First-principles data

## rhombohedral Al5PAs3Sb [R3m]
DFT-r2SCAN results
computed maximum gap around the Fermi energy: 0.774 eV
computed gap between the highest occupied and lowest unoccupied levels: 0.774 eV

## triclinic CoAs2 [P-1], neutral As on the Co site (As_Co), 36-site supercell, μ_Co at the Co-rich limit
DFT-PBEsol results
energy of formation: 3.9 eV

## monoclinic Ge3Si3N8 [C2], neutral Si self-interstitial (Si_i), 28-atom supercell, referenced to the pure elements
optB88-vdW results
remark: doubtful: it includes the strain energy of another functional's geometry
energy of formation: 7.1 eV

## fluorite-type LuH2, neutral H vacancy defect (Vac_H), 24-site supercell, μ_Lu at the Lu-rich limit
DFT-r2SCAN results
energy of formation: 0.3 eV